{"compound": "the gas-phase reaction IrF3 + H2 → IrHF2 + HF", "method": "CCSD(T)//PBE0-D3(BJ)", "remark": "not checked against measurements; the program warned about an electronic state", "reaction enthalpy at 298 K [kJ/mol]": -121.0}
{"compound": "aqueous cleavage of the Zn-O bond of Zn(OH)(H2O)2-OZn(OH)(H2O)2 (a cluster model of an oxide of In, Ga, Zn or Sn, such as IGZO or ITO) by HO2⁻ (keeping its O-O bond)", "system": "with 3 extra explicit water molecules and 1 M etchant, route where the new group first attaches to the metal", "method": "PBE0-D3(BJ)/SMD//B3LYP-D4", "remark": "this method missed its lab check; the metal has fewer neighbors than in many solids, so may react far more easily than its film; the metal may hold too few waters; ωB97M-V's barriers on metals are below measured ones; forms with a further bridge, which can be much lower, were left out", "ΔG‡ at 25 °C (maximum rise in G from the reactants or any prior minimum) [kJ/mol]": 26.6, "log10 of the pseudo-first-order Eyring rate constant per bond in s⁻¹ at 25 °C and 1 mol/L etchant": 8.1}